formula & space group & case & experiment & method & remark & result \\
\hline
Ni$_{2}$AgSn & Fm$\bar{3}$m & Li-on-Ni substitution (Li$_{\mathrm{Ni}}$), site fraction 1/16 & - & PBE & - & substitution energy -0.74 eV \\
WSiO$_{4}$ & Cmmm & - & - & PBE & doubtful & density of states within about 0.4 eV of the Fermi level 0.249 states/eV per atom \\
B2 IrAl & Pm-3m & neutral Al-on-Ir antisite, 32-atom cell & - & PBEsol & - & mean outward shift of the defect site's first shell of neighbours 0.044 Å; largest shift of a host atom 0.049 Å \\
CsPbBr3 & I4/mcm & (100) surface, 12.2 Å film & - & PBEsol & - & mean distance to the nearest neighbour 3.039 Å; distance between the film's outermost nuclei 10.75 Å; shortest distance between two atoms 2.792 Å \\
TiMo(010) surface & Cmmm & film thickness 11.6 Å & - & r2SCAN & - & work function 4.69 eV \\
baddeleyite-type HfO$_{2}$ & - & N-on-O substitution (N$_{\mathrm{O}}$) (4-fold site), x_N = 12.5% & - & r2SCAN & doubtful & largest spin moment on one atom 0.517 μB \\
TaNbRu2 & P4/mmm & - & - & PBEsol & - & elastic Debye temperature 360.7 K \\
H$_{4}$CdZnO$_{4}$ & P2/m & two-dimensional (2D) nanosheet, 1 monolayer & - & HSE06@PBE & - & electron affinity 1.56 eV \\
alpha-PbO2-type SnO2 & Pbcn & (100) surface, 7.2 Å film & - & MACE-MPA-0 (machine-learned potential) & - & surface energy 1.57 J/m2 \\
Ni3Sn4 & C2/m & (001) surface, 5.1 Å film & - & r2SCAN & - & density of states within about 0.2 eV of the Fermi level 0.687 states/eV per atom \\
Ti$_{4}$In$_{2}$CN & P$\bar{3}$m1 & neutral missing In atom (v$_{\mathrm{In}}$), 32-atom simulation cell, with respect to the elemental phases & - & LDA & doubtful: it includes the strain energy of another functional's geometry & formation energy 2.70 eV \\
Nb$_{2}$AsP & Pc & - & - & r2SCAN+D3(BJ)-ATM & - & volume 16.6 Å³/atom \\
Cd3Zn2S3Se2 & Cm & Bi substituting for S (next to 1 Cd and 3 Zn), 1 in 9 & - & PBEsol & doubtful: the moment doesn't fit the electron count, so bands are partly filled on this k-mesh & net spin moment of the cell 0.886 μB; largest spin moment on one atom 0.235 μB \\
Sn3N4 & P31c & S substituting for N (site 4 of 4), 1 in 16 & undoped Sn3N4 (γ, spinel, Fd-3m): band gap = 1.6 eV (direct, approximate) & r2SCAN & - & calculated widest gap near the Fermi level 0.411 eV; calculated gap between filled and empty levels 0.000 eV \\
Ge4SSe3 & Pm & Bi substituting for Se (site 3 of 3), 8.33% Bi & - & rev-vdW-DF2 & - & lattice constant a 4.394 Å; lattice constant b 3.843 Å; lattice constant c 10.98 Å; mean distance from the doped site to its 3 nearest neighbours 2.826 Å; change in volume per atom 1.484 % \\
InSe & R3m & - & smallest direct gap = 1.35 eV (rhombohedral) & rSCAN & - & calculated smallest direct gap 0.699 eV \\
LaYAl$_{2}$O$_{6}$ & R32 & - & - & PBE & doubtful & hole mass (harmonic mean over directions) 1.003 m_e \\
CdSnI$_{3}$Br & Cm & two-dimensional (2D) nanosheet, 1 monolayer & - & PBE0@PBE & - & calculated smallest direct gap 3.727 eV \\
CdGePAs & R3m & Si substituting for As, 1 in 7 & - & PBEsol & - & lattice constant a 4.032 Å; lattice constant c 20.42 Å; mean distance from the doped site to its 4 nearest neighbours 2.474 Å; change in volume per atom -1.042 % \\
Sc$_{2}$InAlGaN$_{5}$ & Imm2 & - & - & PBEsol & - & mean distance from Ga to its 6 nearest neighbours 2.159 Å \\
MnN$_{2}$O$_{6}$ & Pa$\bar{3}$ & - & - & PBE+U & - & largest spin moment on one atom 4.542 μB \\
CrSiTe3 & R-3 & - & - & PBE+D3(BJ) & doubtful: the gap is so narrow that the bands may be inverted & electron effective mass 0.93 m_e \\
WMo$_{3}$N$_{4}$ & P$\bar{3}$m1 & Sb-on-W substitution (Sb$_{\mathrm{W}}$), site fraction 1/4 & - & PBEsol & - & density of states within about 0.4 eV of the Fermi level 0.382 states/eV per atom \\
2H-SnS$_{2}$ & - & Ga-on-Sn substitution (Ga$_{\mathrm{Sn}}$), 25% Ga doping, +1.6% biaxial strain in the (0001) plane & - & PBE+D3(BJ) & - & lattice constant a 3.728 Å; lattice constant c 5.282 Å; mean distance from the doped site to its 6 nearest neighbours 2.514 Å; change in volume per atom -7.590 % \\